compound & space group & case & functional & remark & result \\
\hline
TiAl & P4/mmm & B trapped at a vacancy of Ti, B next to 4 Ti and 8 Al, including the vacancy's formation, B taken from B2H6 with release of H2, removed Ti referred to the pure element & r²SCAN & not checked against measurements; run without spin, though r2SCAN would give the crystal moments & solution energy without ZPE correction 2.04 eV \\
antiparallel WS$_{2}$-on-MoS$_{2}$ heterobilayer with AbA BaB stacking & - & stacking written bottom first, anions in caps, coherently strained layers, applied E$_{z}$ = D/ε_0 with +z up the layer normal, fixed geometry & rev-vdW-DF2 & not checked against measurements & out-of-plane electronic polarizability per unit area divided by ε_0 (slope of potential step vs. field) 10.40 Å \\
hydroxylated monoclinic HfO2(-111), with 2.3 terminal OH and 2.3 bridging OH per nm², after replacing 0.8 OH per nm² by Cl & - & reaction OH(surface) + HCl(g) → Cl(surface) + H2O(g), 1.31 nm² cell & r2SCAN+rVV10 & not checked against measurements & average ΔE of reaction over the coverage range from zero to the present coverage -0.56 eV \\
SiBr$_{2}$Cl$_{2}$ adsorbate on Mo$_{5}$Si$_{3}$(110), Si-terminated & - & - & RPBE//rev-vdW-DF2 & the same calculation in rev-vdW-DF2 missed its lab check & E$_{ad}$ (negative = bound) 0.26 eV; formation energy ΔE$_{f}$ with respect to gaseous HCl, SiH$_{4}$, HBr and H$_{2}$ -2.42 eV \\
gas-phase reaction WCl5(NH3) → WCl5 + NH3 & - & - & a collision-limit estimate on CCSD(T)//PBE0-D3(BJ) & not checked against measurements; spin-orbit coupling is treated only roughly & log10(k∞,max/s⁻¹) at 200 °C 4.4; log10(k∞,max/s⁻¹) at 300 °C 6.6; log10(k∞,max/s⁻¹) at 400 °C 8.1 \\
an isolated pair of neutral Ag and Ir atoms & - & lowest electronic state found, head-on collision, by centre-of-mass energy & scalar-relativistic Hartree-Fock & not checked against measurements; lacks spin-orbit coupling, which matters here & distance of closest approach at 1 eV 2.224 Å; distance of closest approach at 3 eV 2.051 Å; distance of closest approach at 10 eV 1.798 Å; distance of closest approach at 30 eV 1.522 Å; distance of closest approach at 100 eV 1.226 Å \\
zinc-blende GaAs & F-43m & Si on Ga's site, charge +1, atom: As with 1 Si at 2.39 Å and 3 Ga at 2.49 Å, 2.4 Å from the defect & PBEsol ΔSCF on r2SCAN geometries & such values missed their lab check; one k-point can split like atoms by about 0.3 eV & As 3d core-level binding energy shift from the defect-free crystal 0.53 eV \\
clean Mo(110) slab & - & etch step HF(g) → F (on 3 Mo) + H (on 3 Mo) (HF breaking its H-F bond), 1.12 nm² surface cell & RPBE//r2SCAN+rVV10 & not checked against measurements & initial-state adsorption energy E$_{ads}$ (negative values indicate binding) -0.03 eV; energy change from the separated reactants to the product -1.47 eV \\
fragmentation Ta(CH$_{3}$)$_{2}$(NH$_{2}$)Cl$_{2}$(a) → Ta(CH$_{3}$)(NH$_{2}$)Cl$_{2}$(a) + CH$_{3}$(a) on (10$\bar{1}$1)-oriented ε-TaN with nitrogen termination & - & - & optB88-vdW//rev-vdW-DF2 & this method puts whole depositions too far uphill & reaction energy relative to isolated adsorbed species, without coadsorbate interactions -0.98 eV \\
a 5-atom Ag cluster on graphene & - & unreacted with the surface & GGA-PBEsol & the same calculation in r2SCAN+rVV10 missed its lab check & energy of the heaped or upright form less the flat-lying form -0.14 eV \\
isolated Br⁰–Sr⁰ atom pair & - & for the lowest-energy unrestricted determinant found & scalar-relativistic r2SCAN & - & ⟨S²⟩ value at R = 0.3 Å 0.76; ⟨S²⟩ value at R = 0.35 Å 0.83; ⟨S²⟩ value at R = 0.4 Å 0.75; ⟨S²⟩ value at R = 0.45 Å 0.75; ⟨S²⟩ value at R = 0.5 Å 0.75; ⟨S²⟩ value at R = 0.6 Å 0.75 \\
adsorbed molybdenum cluster of 5 atoms on single-layer MoTe$_{2}$ & - & minimum-energy configuration found, non-reacted with the surface & GGA-PBEsol & the same calculation in r2SCAN+rVV10 missed its lab check; an atom lies within the surface; includes the cost of raising sunken adatoms to the surface & island binding energy per atom with respect to well-separated adatoms (> 0 if bound) 0.12 eV; E_(N−1) + E$_{1}$ − E$_{N}$ (adsorbed clusters and isolated adatom) 1.21 eV \\
fully strained Al$_{0.25}$Ga$_{0.75}$N on (0001) GaN & - & N atom (bonded to 1 Al at 1.90 Å and 3 Ga at 1.96 Å; 6.1 Å into the Al0.25Ga0.75N from the interface at the Ga face (0001) of GaN) in a stack & HSE & one small model of the interface; the alloy is an ordered stand-in & net charge on N from ground-state IAO population analysis -0.91 e \\
ZrO$_{2}$ (polar orthorhombic, Pca2_1) co-doped with Y on 12.5% and Ge on 6.25% of cation sites, with charge-compensating vacancies on 3.12% of the O sublattice & - & stress-free, Zr$_{26}$Y$_{4}$Ge$_{2}$O$_{62}$ SQS supercell, one configuration & GGA-PBEsol & - & mean static relative permittivity at constant strain 32.9; static dielectric constant for E ∥ a (long axis), clamped cell 22.8; static dielectric constant along b at fixed strain 28.9; κ along the polar axis c (static, fixed strain) 47.1 \\
a-InGaZnO$_{4}$ & - & O atom (bonded to 3 In and 1 Ga; 3.55 Å from the defect) at an O vacancy holding one H (charge +1; as H on metal; the missing O was bonded to 3 In and 1 Ga; nearest metals Ga at 1.9 Å, In at 2.2 Å, In at 2.4 Å, In at 2.6 Å and Ga at 3.6 Å) & LAK on r2SCAN geometries & such values missed their lab check; a learned potential made the glass & nuclear quadrupole coupling constant C_Q of ¹⁷O -1.91 MHz \\
oxygen vacancy in amorphous indium–gallium oxide (In:Ga atomic ratio 1:5) & - & sample #5 (180 atoms), Fermi level at the CBM, relative to ½O$_{2}$ & DD-PBE0 & a learned potential made the glass; not checked against measurements; corrected for the glass's own relaxation & defect formation energy at the lowest-energy site, q = +2 4.03 eV; defect formation energy at the lowest-energy site, q = 0 2.58 eV \\